Computed values

triclinic bismuth vanadium tungsten oxide Bi<sub>7</sub>V<sub>8</sub>WO<sub>32</sub> (P1) | r2SCAN | calculated energy band gap 0.59 eV
monoclinic titanium tin oxide Ti<sub>3</sub>SnO<sub>8</sub> (P2) | G0W0 with spin-orbit coupling | calculated energy band gap 4.16 eV
tetragonal radium silver bismuth antimonide RaAg<sub>2</sub>BiSb (P4/nmm) | r²SCAN+rVV10 | calculated energy band gap 0.00 eV
orthorhombic Sc<sub>16</sub>Mo<sub>7</sub>PoO<sub>48</sub> (Fmmm) | r²SCANh | calculated energy band gap 2.64 eV
tetragonal NdBi<sub>2</sub>O<sub>4</sub>I (P4/mmm) | HSE06 (remark: 4f levels left out) | calculated energy band gap 2.04 eV
cubic GeTe (Fm-3m) | r²SCANh | calculated energy band gap 0.41 eV; vs experiment: GeTe (R3m): optical gap 0.8 eV (crystalline, approximate absorption edge, probably Burstein-shifted above the true gap)
rhombohedral HgGa<sub>4</sub>As<sub>4</sub>S (R3m) | HSE06+D3 | calculated energy band gap 1.29 eV
monoclinic Cu<sub>2</sub>CdSiSe<sub>3</sub>S (Cm) | HSE06+D3 | calculated energy band gap 1.85 eV
Pt4SeS3 (P-4m2) | HSE06 | calculated energy band gap 1.63 eV
rhombohedral ordered PbSe<sub>0.25</sub>S<sub>0.75</sub> (R-3m) | HSE06 | calculated energy band gap 0.85 eV
Bi7GaGe8Te20 (P3m1) | HSE06 | calculated energy band gap 1.06 eV
Rb2AgNbTe4 (Fddd) | HSE06 with spin-orbit coupling | calculated energy band gap 1.74 eV
CaFe2As2 (I4/mmm) | r2SCAN | calculated energy band gap 0.00 eV
tetragonal NbSiO<sub>4</sub> (I4<sub>1</sub>/amd) | HSE06 | calculated energy band gap 2.25 eV
orthorhombic NaNd(CO<sub>3</sub>)<sub>2</sub> (Pmc2<sub>1</sub>) | r2SCAN (remark: 4f levels left out) | calculated energy band gap 5.39 eV
Ti<sub>2</sub>SiC MAX phase | r2SCAN | calculated energy band gap 0.00 eV
cubic mercury zinc indium oxide HgZn<sub>7</sub>In<sub>16</sub>O<sub>32</sub> (P-43m) | r²SCANh | calculated energy band gap 2.58 eV
orthorhombic barium hafnium nitride BaHf<sub>4</sub>N<sub>6</sub> (Cmcm) | r2SCAN | calculated energy band gap 0.75 eV
triclinic mercury bismuth antimonide Hg<sub>3</sub>Bi<sub>4</sub>Sb<sub>2</sub> (P-1) | HSE06 | calculated energy band gap 0.00 eV
perovskite TlCrO<sub>3</sub> | r²SCAN+U+rVV10 | calculated energy band gap 0.47 eV
triclinic WTe<sub>4</sub>O<sub>5</sub>F<sub>20</sub> (P-1) | r²SCAN+rVV10 | calculated energy band gap 4.11 eV
monoclinic terbium bismuth chloride TbBiCl<sub>6</sub> (C2) | r²SCAN+rVV10 (remark: 4f levels left out) | calculated energy band gap 4.49 eV
trigonal scandium iridium carbide Sc<sub>16</sub>IrC<sub>8</sub> (P-3m1) | r2SCAN | calculated energy band gap 0.00 eV
monoclinic Ag<sub>2</sub>HgGeTe<sub>2</sub>S<sub>2</sub> (C2) | G0W0 with spin-orbit coupling | calculated energy band gap 0.72 eV